DFT results

Task: estimate the DFT (r2SCAN) result for the 12 O atoms (those within 4 Å of the defect) at an O vacancy holding one H (charge +1; as H on metal; the missing O was bonded to 1 Ga and 2 Zn; nearest metals Ga at 1.5 Å, Zn at 2.0 Å, Zn at 2.6 Å, Ga at 2.9 Å and Ga at 2.9 Å) in amorphous InGaZnO4 (cooled at 3 K/ps) (remark: not checked against measurements; a learned potential made the glass; includes a lasting rearrangement of the glass; without the cell's charged background, about 0.2 eV higher per unit of positive charge).
Answer: average initial-state O 1s core-level binding energy shift relative to the same atoms in the defect-free structure -0.02 eV

Task: estimate the DFT (r2SCAN) result for the 14 O atoms (those within 4 Å of the defect) at an O vacancy holding one H (charge -1; as H on metal; the missing O was bonded to 3 Ga; nearest metals Ga at 1.7 Å, Ga at 1.8 Å, Ga at 2.5 Å, Ga at 3.0 Å and Ga at 3.7 Å) in amorphous Ga2O3 (remark: not checked against measurements; a learned potential made the glass; metals trap two of the electrons, and in HSE06 such forms are almost never as stable as charge +1; without the cell's charged background, about 0.2 eV higher per unit of positive charge).
Answer: average initial-state O 1s core-level binding energy shift relative to the same atoms in the defect-free structure -0.15 eV

Q: What does DFT (r2SCAN) give for the 12 O atoms (those within 4 Å of the defect) at an O vacancy holding one H (charge -1; as H on metal; the missing O was bonded to 2 In and 2 Zn; nearest metals Zn at 1.5 Å, Zn at 2.1 Å, In at 2.5 Å, In at 2.5 Å and In at 2.9 Å) in non-crystalline In–Ga–Zn oxide with [In]:[Ga]:[Zn] = 2:1:1 (remark: not checked against measurements; a learned potential made the glass; it may ionize in a larger cell; metals trap two of the electrons, and in HSE06 such forms are almost never as stable as charge +1; includes a lasting rearrangement of the glass; without the cell's charged background, about 0.2 eV higher per unit of positive charge)?
A: The average initial-state O 1s core-level binding energy shift relative to the same atoms in the defect-free structure is 0.06 eV.

Task: estimate the DFT (r2SCAN) result for the 10 O atoms (those within 4 Å of the defect) at interstitial H (charge -1; as H on metal; nearest metals Zn at 1.7 Å, In at 1.8 Å, Zn at 2.6 Å, Zn at 3.1 Å and Ga at 3.2 Å) in non-crystalline In–Ga–Zn oxide with [In]:[Ga]:[Zn] = 5:1:3 (remark: not checked against measurements; a learned potential made the glass; usually not the lowest form at this charge; without the cell's charged background, about 0.2 eV higher per unit of positive charge).
Answer: average initial-state O 1s core-level binding energy shift relative to the same atoms in the defect-free structure -0.10 eV

Q: What does DFT (r2SCAN) give for the 19 non-hydroxyl O atoms (those within 4 Å of the defect) at an O vacancy holding two H (charge +2; as one H on metal and a hydroxyl; the missing O was bonded to 2 In, 1 Ga and 1 Zn; nearest metals In at 1.6 Å, Ga at 2.4 Å, In at 2.5 Å, Zn at 2.8 Å and In at 3.7 Å) in non-crystalline In–Ga–Zn oxide with [In]:[Ga]:[Zn] = 4:1:1 (remark: not checked against measurements; a learned potential made the glass; without the cell's charged background, about 0.2 eV higher per unit of positive charge)?
A: The average initial-state O 1s core-level binding energy shift relative to the same atoms in the defect-free structure is 0.11 eV.

Task: estimate the DFT (r2SCAN) result for the 12 O atoms (those within 4 Å of the defect) at an O vacancy (charge 0; the missing O was bonded to 4 In; nearest metals In at 1.7 Å, In at 2.2 Å, In at 2.3 Å, In at 2.6 Å and Zn at 3.1 Å) in amorphous In-Zn mixed oxide with a molar In-to-Zn ratio of 1:1 (remark: not checked against measurements; a learned potential made the glass; includes a lasting rearrangement of the glass).
Answer: average initial-state O 1s core-level binding energy shift relative to the same atoms in the defect-free structure -0.12 eV

Q: What does DFT (r2SCAN) give for the 12 non-hydroxyl O atoms (those within 4 Å of the defect) at interstitial H (charge -1; as a hydroxyl; nearest metals Ga at 2.5 Å, Ga at 2.5 Å, Zn at 2.5 Å, Zn at 2.6 Å and Zn at 2.8 Å) in amorphous Ga-Zn mixed oxide with a molar Ga-to-Zn ratio of 1:1 (remark: not checked against measurements; a learned potential made the glass; metals trap two of the electrons, and in HSE06 such forms are almost never as stable as charge +1; without the cell's charged background, about 0.2 eV higher per unit of positive charge)?
A: The average initial-state O 1s core-level binding energy shift relative to the same atoms in the defect-free structure is -0.13 eV.

Q: What does DFT (r2SCAN) give for the 14 non-hydroxyl O atoms (those within 4 Å of the defect) at interstitial H (charge +1; as a hydroxyl; nearest metals In at 2.3 Å, Ga at 2.6 Å, In at 2.6 Å, In at 2.7 Å and Ga at 2.9 Å) in non-crystalline In–Ga–Zn oxide with [In]:[Ga]:[Zn] = 2:2:1 (remark: not checked against measurements; a learned potential made the glass; without the cell's charged background, about 0.2 eV higher per unit of positive charge)?
A: The average initial-state O 1s core-level binding energy shift relative to the same atoms in the defect-free structure is -0.04 eV.

Task: estimate the PBEsol on HSE06 geometries result for the model's 3 O atoms bonded to two Hf in the amorphous HfO2 in a stack of HfO2 on GaAs(001) with Ga termination (remark: atoms' shifts narrowly missed their lab check; one small model of the interface).
Answer: mean O 1s chemical shift (initial state) from the average binding energy in the bulk-like region of the amorphous HfO2 -0.53 eV, minimum O 1s binding-energy shift in the initial-state approximation, referenced to the mean line inside the amorphous HfO2 layer -0.67 eV and maximum initial-state O 1s binding energy minus the corresponding average inside the amorphous HfO2 -0.31 eV

Task: estimate the DFT (r2SCAN) result for the 12 O atoms (those within 4 Å of the defect) at an O vacancy (charge +2; the missing O was bonded to 2 In and 2 Zn; nearest metals Zn at 2.3 Å, In at 2.4 Å, Zn at 2.5 Å, In at 2.6 Å and Zn at 3.0 Å) in amorphous In-Ga-Zn oxide (In:Ga:Zn = 5:1:6) (remark: not checked against measurements; a learned potential made the glass; without the cell's charged background, about 0.2 eV higher per unit of positive charge).
Answer: average initial-state O 1s core-level binding energy shift relative to the same atoms in the defect-free structure 0.27 eV

Q: What does DFT (r2SCAN) give for the 11 non-hydroxyl O atoms (those within 4 Å of the defect) at interstitial H (charge -1; as a hydroxyl; nearest metals Ga at 2.4 Å, Zn at 2.5 Å, Zn at 2.6 Å, Ga at 2.8 Å and Ga at 3.0 Å) in non-crystalline In–Ga–Zn oxide with [In]:[Ga]:[Zn] = 1:1:4 (remark: not checked against measurements; a learned potential made the glass; it may ionize in a larger cell; metals trap two of the electrons, and in HSE06 such forms are almost never as stable as charge +1; without the cell's charged background, about 0.2 eV higher per unit of positive charge)?
A: The average initial-state O 1s core-level binding energy shift relative to the same atoms in the defect-free structure is -0.05 eV.

Q: What does DFT (r2SCAN) give for the 12 O atoms (those within 4 Å of the defect) at an O vacancy (charge +2; the missing O was bonded to 1 In, 1 Ga and 2 Zn; nearest metals Zn at 1.8 Å, In at 2.3 Å, Zn at 2.5 Å, Zn at 3.0 Å and Ga at 3.1 Å) in non-crystalline In–Ga–Zn oxide with [In]:[Ga]:[Zn] = 1:1:2 (remark: not checked against measurements; a learned potential made the glass; includes a lasting rearrangement of the glass; without the cell's charged background, about 0.2 eV higher per unit of positive charge)?
A: The average initial-state O 1s core-level binding energy shift relative to the same atoms in the defect-free structure is 0.11 eV.

Q: What does DFT (r2SCAN) give for the 13 O atoms (those within 4 Å of the defect) at an O vacancy (charge +2; the missing O was bonded to 2 In and 2 Zn; nearest metals In at 2.2 Å, In at 2.3 Å, Zn at 2.4 Å, Zn at 2.8 Å and Zn at 3.0 Å) in non-crystalline In–Ga–Zn oxide with [In]:[Ga]:[Zn] = 3:1:1 (remark: not checked against measurements; a learned potential made the glass; without the cell's charged background, about 0.2 eV higher per unit of positive charge)?
A: The average initial-state O 1s core-level binding energy shift relative to the same atoms in the defect-free structure is 0.20 eV.

Q: What does DFT (r2SCAN) give for the 12 O atoms (those within 4 Å of the defect) at interstitial H (charge -1; as H on metal; nearest metals Zn at 1.7 Å, In at 1.8 Å, Zn at 3.0 Å, In at 3.2 Å and In at 3.3 Å) in amorphous In-Zn mixed oxide with a molar In-to-Zn ratio of 2:1 (remark: not checked against measurements; a learned potential made the glass; usually not the lowest form at this charge; without the cell's charged background, about 0.2 eV higher per unit of positive charge)?
A: The average initial-state O 1s core-level binding energy shift relative to the same atoms in the defect-free structure is 0.02 eV.

Task: estimate the DFT (r2SCAN) result for the 11 O atoms (those within 4 Å of the defect) at interstitial H (charge -1; as H on metal; nearest metals Ga at 1.5 Å, Ga at 1.9 Å, Ga at 3.1 Å, Ga at 3.6 Å and In at 3.8 Å) in non-crystalline In–Ga–Zn oxide with [In]:[Ga]:[Zn] = 2:3:1 (remark: not checked against measurements; a learned potential made the glass; usually not the lowest form at this charge; includes a lasting rearrangement of the glass; without the cell's charged background, about 0.2 eV higher per unit of positive charge).
Answer: average initial-state O 1s core-level binding energy shift relative to the same atoms in the defect-free structure -0.05 eV

Q: What does DFT (r2SCAN) give for the 13 O atoms (those within 4 Å of the defect) at an O vacancy (charge +2; the missing O was bonded to 4 Zn; nearest metals Zn at 1.7 Å, Zn at 2.1 Å, Zn at 2.9 Å, Zn at 2.9 Å and Zn at 3.0 Å) in amorphous In-Zn mixed oxide with a molar In-to-Zn ratio of 1:5 (remark: not checked against measurements; a learned potential made the glass; without the cell's charged background, about 0.2 eV higher per unit of positive charge)?
A: The average initial-state O 1s core-level binding energy shift relative to the same atoms in the defect-free structure is -0.02 eV.